formula  space group  case  theory  remark  result
monoclinic Pd₂Au₅Ag₂  C2/m  (001) surface, 8.1 Å thick film  rev-vdW-DF2  doubtful  density of states within about 0.2 eV of the Fermi level 0.270 states/eV per atom
α-Sr₂VO₄  -  Na replacing vanadium (Na_V), 1 out of 5  r2SCAN  -  lattice constant a 3.872 Å; lattice constant c 12.57 Å; mean distance from the doped site to its 6 nearest neighbours 2.151 Å; change in volume per atom 3.111 %
orthorhombic ScSbTe  Pnma  (010) surface, 4.0 Å thick film  PBEsol  -  computed band gap 0.0 eV
Pt3In7  Im-3m  Cu substituting for In (4-fold site), 1 in 28  HSE06  -  density of states within about 0.4 eV of the Fermi level 0.233 states/eV per atom